tetragonal Ge1 Mg1 Na2 S4 (I4̄2m, tetragonal)
functional: DFT-PBEsol
static k value: 11.9